Simulation summary

compound	symmetry	case	functional	remark	result
OH-terminated α-cristobalite SiO₂(101) with 4.9 single Si-OH groups per nm²	-	band of the bend of OH bonded to Si (one mode per cell) at the reacting site after the step La-O-H* + Hf(NMe2)4 → La-O-Hf(NMe2)3* + HNMe2 (earlier: LaCp3 binds at O-H and loses Cp as CpH, then H2O replaces the grafted group's Cp with OH, releasing CpH (twice)), cell covering 1.6 square nanometres	PBEsol	such values missed their lab check in r2SCAN+rVV10; another conformer than in r2SCAN+rVV10; other bonds also changed, which the equation doesn't show; the product may have lower forms	ω_harm 987 cm^-1
wurtzite AlN	P63mc	B on Al's site next to Si on Al's site, charge 0, C1 symmetry, local vibrational mode: the 3rd highest of 3, mostly of atoms other than the defect's B and Si, in a phonon gap	RPBE at r²SCAN's lattice	its lab check passed, but had no case like this	harmonic vibrational wavenumber 595 cm^-1
bixbyite Y₂O₃(111) hydroxylated to 3.1 bridging OH groups per nm²	-	gain peak (mostly the antisymmetric C-H stretch of CH3 bonded to Si; the higher in wavenumber of 2 such) in the infrared difference spectrum (after less before, reacting groups only, field normal to the surface, 20 cm-1 line width) of the step O-H* + SiMe3(NMe2) → O-SiMe3* + HNMe2, cell covering 1.9 square nanometres	r²SCAN+rVV10	such values missed their lab check in r2SCAN+rVV10; the product may have lower forms	ω_harm 3084 cm^-1
hydroxylated α-Al2O3(0001), with 15.3 bridging OH per nm²	-	band of the bend of OH bonded to two Al (the higher in wavenumber of 2 such; one mode per cell) at the reacting site after the step O-H* + RuCp2 → O-Ru(C5H5)* + CpH, 1.4 nm² cell	rev-vdW-DF2	such values missed their lab check in r2SCAN+rVV10; the product may have lower forms; less sure, as it couples to atoms that were held	ω_harm 783 cm^-1
zinc-blende gallium phosphide	F4̄3m, cubic	Pᵢ, charge -1, C2 symmetry, local vibrational mode: the 2nd highest of 4 found about its light atoms	r2SCAN	-	harmonic vibrational wavenumber 446 cm^-1; harmonic vibrational frequency (64-site supercell, single k-point) 443 cm^-1
wurtzite GaN	P63mc	Al on Ga's site, charge 0, C3v symmetry, local vibrational mode: the highest of 2, 2-fold degenerate, in a phonon gap	RPBE at r²SCAN's lattice	its lab check passed, but had no case like this	harmonic vibrational wavenumber 387 cm^-1
OH-terminated amorphous InGaZnO₄ (6.9 OH nm⁻²)	-	band of the Si-O stretch of O bonded to Ga and Si (one mode per cell) at the reacting site after the step O-SiH2(NEt2)* + H2O → O-SiH2(OH)* + HNEt2 (earlier: SiH2(NEt2)2 binds at O-H and loses NEt2 as HNEt2), cell covering 1.2 square nanometres	rev-vdW-DF2	such values missed their lab check in r2SCAN+rVV10; one small patch, and a learned potential made the glass; the product may have lower forms	ω_harm 962 cm^-1
Ge(100)-(2×1), with one SH and one H on each dimer, and every SH on the same side of the row	-	band of the symmetric C-H stretch of CH3 bonded to N (6 modes per cell) at the reacting site after the step S-H* + Hf(NMe2)4 → S-Hf(NMe2)3* + HNMe2, 1.3 nm² cell	PBEsol	the product may have lower forms	mean harmonic wavenumber weighted by IR intensity 2867 cm^-1
β-Si₃N₄(101̄0) functionalized with NH₂ at 4.5/nm² and NH at 4.5/nm²	-	band of the rock of CH3 bonded to N (mixed with the antisymmetric N-C stretch of CH3 bonded to N; the 3rd highest in wavenumber of 3 such; 6 modes per cell) at the reacting site after the step N-H* + Hf(NMe2)4 → N-Hf(NMe2)3* + HNMe2, cell covering 1.3 square nanometres	rev-vdW-DF2	such values missed their lab check in r2SCAN+rVV10; the product may have lower forms	mean harmonic wavenumber weighted by IR intensity 1046 cm^-1
bare Ru(0001) surface	-	band of the symmetric Ru-Si stretch of SiH bonded to three Ru (one mode per cell) at the reacting site after the step SiH3* → SiH2* + H* (earlier: SiH4 dissociates at its bond to H), cell covering 1.0 square nanometres	PBEsol	such values missed their lab check in r2SCAN+rVV10; other bonds also changed, which the equation doesn't show; the product may have lower forms	ω_harm 424 cm^-1
o-hafnium oxide	Pca2₁, orthorhombic	C_O–Sr_Hf complex, charge +1, at a 3-fold site of O, C1 symmetry, local vibrational mode: the 2nd highest of 2, an asymmetric O-C-O stretch	RPBE at r²SCAN's lattice	its lab check passed, but had no case like this	harmonic vibrational wavenumber 966 cm^-1
hexagonal lanthanum oxide	-	Si_La–Sr_La complex, charge 0, C1 but nearly Cs symmetry, local vibrational mode: the highest of 4, mainly a stretch of O-Si	RPBE at r²SCAN's lattice	its lab check passed, but had no case like this	harmonic vibrational wavenumber 837 cm^-1
bare Mo(110) surface	-	band of the Mo-O stretch of O bonded to C and three Mo (mixed with the skeletal bend at Mo bonded to 10 Mo and O; the lower in wavenumber of 2 such; one mode per cell) at the reacting site before the step OMe* → O* + CH3* (earlier: OMe is adsorbed alone), cell covering 1.1 square nanometres	r²SCAN+rVV10	such values missed their lab check in r2SCAN+rVV10	ω_harm 323 cm^-1; vibrational wavenumber in the harmonic approximation with hydrogen exchanged for deuterium 309 cm^-1
HfSiO4	I41/amd	B on Si's site next to Ti on Hf's site, charge -1, C2v symmetry, local vibrational mode: the 2nd highest of 4, in a phonon gap	RPBE at r²SCAN's lattice	its lab check passed, but had no case like this	harmonic vibrational wavenumber 833 cm^-1
Si(100)-(2×1), with one H on each dimer atom	-	band of the C-C stretch of CH3 bonded to C (the highest in wavenumber of 3 such; 3 modes per cell) at the reacting site after the step Si-H* + Hf(NEt2)4 → Si-Hf(NEt2)3* + HNEt2, 1.2 nm² cell	rev-vdW-DF2	the product may have lower forms	mean harmonic wavenumber weighted by IR intensity 1022 cm^-1
β-Ga2O3	C2/m	Ti on Ga's site next to interstitial H, charge +1, at a 6-fold site of Ga, C1 symmetry, local vibrational mode: the highest of 2, mainly a stretch of O-H	RPBE at r²SCAN's lattice	rough, as the stretch pulls hard on its neighbours	harmonic vibrational wavenumber 3141 cm^-1
zinc-blende cadmium telluride	-	As_Te–P_Te complex, charge +1, Cs symmetry, local vibrational mode: the 4th highest of 4, mostly of atoms other than the defect's P	r2SCAN	-	harmonic vibrational wavenumber 189 cm^-1
bare Rh(111) surface	-	band of the skeletal bend at N bonded to two C and two Rh (mixed with the rock of CH3 bonded to N; symmetric Rh-N stretch of N bonded to two C and two Rh; one mode per cell) at the reacting site after the step SiMe3(NMe2) → SiMe3* + NMe2*, cell covering 1.0 square nanometres	r²SCAN+rVV10	such values missed their lab check in r2SCAN+rVV10; the product may have lower forms	ω_harm 525 cm^-1; vibrational wavenumber in the harmonic approximation with hydrogen exchanged for deuterium 447 cm^-1